Calculated properties

AgIrRh4Ni2Al8 [Imm2]; PET-OMat-S (machine-learned potential); lowest Γ-point phonon frequency excluding acoustic modes (imaginary reported as negative): 91.05 cm⁻¹